Relaxed structures from a DFT study of these cases:
- bulk polar (Pca21) HfO2; stress-free
- bulk hcp Ru; stress-free
- a shorted capacitor of polar (Pca21) HfO2 (111) between Ru(0001) electrodes; 6 cation planes thick, hcp Ru strained to fit the film, abrupt single-domain model

They can include metastable forms, forms that only their symmetry keeps from distorting, and reference structures, such as a clean host or a free molecule. Many lattices were held, and may come from another functional. Learned potentials proposed many of the starting structures, and made any amorphous part.

A periodic stack of film and electrode (24 Hf, 47 O and 42 Ru atoms), relaxed in r2SCAN+rVV10 with its third lattice vector free:
113
Lattice="-3.4706 6.1986 0 -7.2375 0 0 1.1197 -1.3566 30.6473" pbc="T T T"
Hf -8.936 3.156 0.044
O -3.481 1.931 0.425
O -8.847 5.247 0.689
O -6.977 3.005 0.836
O -0.581 0.345 1.637
O -4.598 3.682 1.849
O -3.308 -0.026 1.997
O -1.872 3.171 2.153
O -5.473 1.123 2.613
Hf -3.542 1.99 2.667
Hf -7.264 2.077 2.771
Hf -8.618 5.231 2.842
Hf -5.135 5.289 2.979
O -6.927 4.056 3.383
O -1.731 1.191 3.702
O -3.181 5.023 3.766
O -4.1 2.494 4.533
O -8.035 5.795 4.79
O -6.804 2.067 4.919
O -5.317 5.277 5.095
O -8.934 3.238 5.57
Hf -6.999 4.092 5.603
Hf -3.497 4.166 5.708
Hf -1.391 1.133 5.796
Hf -5.138 1.204 5.907
O -6.91 -0.039 6.311
O -5.217 3.286 6.635
O -3.196 0.958 6.701
O -7.572 4.609 7.472
O -8.024 1.711 7.737
O -3.04 4.171 7.856
O -5.319 1.186 8.034
Hf -7 -0.001 8.543
O -5.171 5.358 8.464
Hf -3.504 0.073 8.649
Hf -4.864 3.25 8.726
Hf -8.607 3.32 8.839
O -3.142 2.068 9.246
O -6.662 3.081 9.649
O -8.694 5.395 9.584
O -0.354 0.528 10.406
O -4.232 3.861 10.627
O -3.037 0.051 10.788
O -8.777 3.306 10.978
O -5.169 1.254 11.408
Hf -3.23 2.109 11.441
Hf -6.981 2.174 11.573
Hf -8.314 5.343 11.677
Hf -4.828 5.413 11.806
O -6.57 4.166 12.223
O -1.49 1.309 12.519
O -2.884 5.267 12.605
O -3.906 2.78 13.193
O -4.156 -0.228 13.578
O -6.562 2.146 13.701
O -4.997 5.459 13.989
O -8.597 3.47 14.252
Hf -6.705 4.222 14.43
Hf -3.221 4.243 14.516
Hf -4.861 1.333 14.627
Hf -1.05 1.274 14.595
O -6.508 0.08 15.165
O -2.937 1.606 15.266
O -4.991 3.352 15.321
Ru -5.881 0.363 17.234
Ru -3.101 1.324 17.3
Ru -7.81 2.257 17.34
Ru -5.205 3.156 17.344
Ru -7.254 4.854 17.319
Ru -1.151 -0.449 17.367
Ru -2.543 3.994 17.391
Ru -4.73 1.599 19.324
Ru -2.703 -0.171 19.374
Ru -7.322 0.737 19.368
Ru -2.106 2.487 19.397
Ru -6.759 3.401 19.4
Ru -4.125 4.266 19.397
Ru -8.764 5.16 19.399
Ru -1.15 -0.45 21.487
Ru -5.776 0.45 21.478
Ru -3.188 1.321 21.474
Ru -7.803 2.21 21.486
Ru -5.198 3.082 21.481
Ru -2.595 3.975 21.496
Ru -7.225 4.865 21.502
Ru -2.687 -0.163 23.617
Ru -7.339 0.723 23.63
Ru -4.724 1.604 23.621
Ru -2.111 2.5 23.635
Ru -6.749 3.362 23.633
Ru -4.136 4.26 23.641
Ru -8.78 5.14 23.628
Ru -5.781 0.433 25.701
Ru -3.176 1.32 25.706
Ru -5.202 3.079 25.749
Ru -7.21 4.841 25.721
Ru -1.161 -0.465 25.764
Ru -7.814 2.196 25.764
Ru -2.594 3.974 25.779
Ru -2.695 -0.209 27.739
Ru -4.752 1.605 27.724
Ru -5.185 -0.986 27.765
Ru -0.06 0.666 27.781
Ru -2.143 2.487 27.817
Ru -6.726 3.335 27.828
Ru -4.237 4.218 27.842
O -0.019 0.144 29.777
O -4.55 -0.235 29.894
O -2.241 2.739 29.908
O -4.396 3.889 30.208
Hf -2.694 -1.332 30.437
Hf -2.394 4.732 30.421
Hf -4.076 1.768 30.505
